formula  symmetry  system  method  remark  result
CsAsH  C2/m  Si substitutional on As (Si_As), 1 in 12  r²SCAN  -  net spin moment of the cell 1 μB; largest spin moment on one atom 0.061 μB
CsMoO3(110)  P21/m  8.0 Å film  DFT-LDA  -  largest spin moment on one atom 0.856 μB
Cu2ZnSnSe2Te2  Fmm2  neutral Zn-on-Cu antisite, 32-atom cell  BEEF-vdW  -  density of states within about 0.4 eV of the Fermi level 0.202 states/eV per atom
B1 titanium carbide  -  Ge substitutional on Ti (Ge_Ti), 1 in 16  r2SCAN-L  -  density of states within about 0.4 eV of the Fermi level 0.167 states/eV per atom
Bi2Ge3O9  P63/m  Sr substitutional on Bi (Sr_Bi), 1 in 4  GGA-PBEsol  -  net spin moment of the cell 0.993 μB; largest spin moment on one atom 0.153 μB
CoAgCu2  R3m  (11-20) surface, 7.8 Å film  HSE  -  magnetic moment 0.5 μB per atom
CoCu8  I4/mmm  -  DFT-LDA  -  magnetic moment 0.1 μB per atom
Cu3Sn  P63/mmc  -  rMS-RPBEl  -  density of states within about 0.4 eV of the Fermi level 0.258 states/eV per atom
IrNi5  P-62m  neutral vacant Ni site (Va_Ni) (next to 3 Ir and 9 Ni), 36-atom cell, Ir-rich  r²SCAN  -  formation energy 1.5 eV
Nb3MoAl2C2  P3m1  -  r²SCAN  -  lattice constant a 3.090 Å; lattice constant c 13.76 Å; density 6.606 g/cm³; mean distance to the nearest neighbour 2.324 Å; shortest distance between two atoms 2.115 Å
Y4CuZn2Ga(11-20)  R-3m  12.4 Å film  GGA-PBEsol  -  work function 3.6 eV
Ga6Al2Se5S3  P3m1  -  DFT-LDA  -  calculated widest gap near the Fermi level 1.008 eV; calculated gap between filled and empty levels 1.008 eV
La2Y4LiAg5  I4/mmm  -  GGA-PBEsol  -  formation energy -0.2 eV per atom
CaYPt2  Fm-3m  -  r²SCAN  -  volume 21 Å³ per atom
TaNi7  P-6m2  neutral vacant Ni site (Va_Ni) (site 2 of 3), 24-atom cell, Ta-rich  r²SCAN  -  formation energy 1.4 eV
Nb2Sb12Te21  P1  close pair  HSE  doubtful: it includes the strain energy of another functional's geometry  interaction energy of the pair (negative for attraction) 0.118 eV